Calculated properties

We ran r²SCAN on Y$_{2}$ScPtGa$_{3}$Ge$_{2}$ [Amm2] and found that its electric field gradient V$_{zz}$ at Ge is -11.9 ×10²¹ V/m², its EFG asymmetry (Ge) is 0.06, its Ge quadrupolar coupling magnitude is 56.2 MHz and its highest-frequency Ge NQR line is 9.37 MHz.
When Fe$_{4}$RuAl$_{5}$ [P4/mmm] is calculated with r²SCAN, the compression modulus is 147 GPa.
We ran r²SCAN on Sr3Ga2N4 [C2/c] and found that its electric field gradient V$_{zz}$ at Ga is 2.68 ×10²¹ V/m², its EFG asymmetry (Ga) is 0.61, its Ga quadrupolar coupling magnitude is 11.1 MHz and its highest-frequency Ga NQR line is 5.88 MHz.
When BaZr$_{2}$N$_{3}$ [Immm] is calculated with r²SCAN, the colour parameter L* is 50, the CIE a* is 9, the CIELAB b* is -8 and the C*$_{ab}$ is 12.
When NbNi$_{2}$Se$_{3}$ [P2$_{1}$/m] is calculated with r2SCAN+rVV10, the Ni 3d electron count per atom (filled states) is 8.8, the E$_{F}$-referenced center of mass of the occupied Ni 3d partial DOS is -1.91 eV, the Nb 4d electron count per atom (filled states) is 4.2, the E$_{F}$-referenced center of mass of the occupied Nb 4d partial DOS is -3.16 eV, the Se 4p electron count per atom (filled states) is 4.4 and the E$_{F}$-referenced center of mass of the occupied Se 4p partial DOS is -3.85 eV.
When Hf$_{4}$Ni$_{2}$Ga$_{5}$ [P2/m] is calculated with r²SCAN, the interband part of Im ε(ω) at a photon energy of 0.5 eV is 66, the interband part of Im ε(ω) at a photon energy of 0.75 eV is 49, the interband part of Im ε(ω) at a photon energy of 1 eV is 35, the interband part of Im ε(ω) at a photon energy of 1.25 eV is 27, the interband part of Im ε(ω) at a photon energy of 1.5 eV is 22 and the interband part of Im ε(ω) at a photon energy of 2 eV is 22.
When BaCd$_{2}$F$_{7}$ [I4/mmm] is calculated with r²SCAN, the Ba 5d PDOS at E$_{F}$ (states/eV/Ba atom) is 0.006, the Cd 4d PDOS at E$_{F}$ (states/eV/Cd atom) is 0.31 and the F 2p PDOS at E$_{F}$ (states/eV/F atom) is 1.11.
We ran r²SCAN on TaW$_{2}$B$_{4}$ [Immm] and found that its d$_{NN}$(B–B) is 1.82 Å, its minimum tungsten–boron bond distance d$_{min}$ is 2.31 Å and its minimum tantalum–boron bond distance d$_{min}$ is 2.40 Å.